Simulation summary

MgCdZn2Te4 (space group R3m) by DFT-LDA -> calculated largest spacing between adjacent energy levels near the Fermi level 0.730 eV, calculated E_gap (HOMO-LUMO) 0.730 eV